KRbLaSbSe$_{4}$ [P2/m] by DFT (r2SCAN) -> frequency of the lowest Γ-point optical mode (negative values denote imaginary frequencies) -62.69 cm-1, one-third of the trace of the high-frequency dielectric tensor 6.567, isotropically averaged refractive index n(λ → ∞) 2.562
Ca$_{2}$AlTaO$_{6}$ [Fm-3m] by DFT (r2SCAN) -> frequency of the lowest Γ-point optical mode (negative values denote imaginary frequencies) -189.8 cm-1
H3SBr [R3m], +3% uniaxial strain along [1-100] by PET-OMat-S+D3(BJ) (machine-learned potential) -> frequency of the lowest Γ-point optical mode (negative values denote imaginary frequencies) 111.5 cm-1
Ti$_{2}$InS [R3m] by SevenNet-l3i5 (machine-learned potential) -> frequency of the lowest Γ-point optical mode (negative values denote imaginary frequencies) 71.52 cm-1
1T-platinum disulfide, +3% biaxial strain in the (10-10) plane by HSE06+D3 -> frequency of the lowest Γ-point optical mode (negative values denote imaginary frequencies) 313.9 cm-1
TiTaRe$_{2}$ [Pmmm] by DFT (PBEsol) -> frequency of the lowest Γ-point optical mode (negative values denote imaginary frequencies) 125.2 cm-1, total EPC strength λ 0.247, electronic mean free path at room temperature 15.79 nm
Zn$_{5}$Ge [C2/m], on the lattice of Pd5Ge by hybrid DFT (HSE06) -> frequency of the lowest Γ-point optical mode (negative values denote imaginary frequencies) -69.96 cm-1
CaYB$_{2}$O$_{6}$ [R-3] by DFT (PBEsol) -> frequency of the lowest Γ-point optical mode (negative values denote imaginary frequencies) 126.1 cm-1
Ga7AlAs7Bi [R3m] by DFT (PBEsol) (remark: metallic, and in good metals electrons carry most of the heat; the lattice part leaves out scattering by electrons, so may be too high) -> frequency of the lowest Γ-point optical mode (negative values denote imaginary frequencies) 22.97 cm-1, lattice thermal conductivity at room temperature, averaged over x, y and z 5.756 W/mK, in-plane (⊥ c) lattice thermal conductivity at room temperature 7.696 W/mK, mean κ$_{lat}$ of the monoisotopic crystal at room temperature 5.831 W/mK
TlGaF6 [R-3] by DFT (r2SCAN) -> frequency of the lowest Γ-point optical mode (negative values denote imaginary frequencies) 120.7 cm-1, one-third of the trace of the high-frequency dielectric tensor 2.554, isotropically averaged refractive index n(λ → ∞) 1.598, extraordinary minus ordinary refractive index 0.023
Sc$_{3}$Zn$_{2}$Ga [P-3m1] by hybrid DFT (HSE06) -> frequency of the lowest Γ-point optical mode (negative values denote imaginary frequencies) 106.5 cm-1
In$_{4}$N$_{2}$PSb [P3m1], -3% biaxial strain in the (0001) plane, other dimensions held by CHGNet 0.3.0 (machine-learned potential) (remark: doubtful: it relaxed to a cell whose proportions differ from the given one's by over 8%) -> frequency of the lowest Γ-point optical mode (negative values denote imaginary frequencies) 15.52 cm-1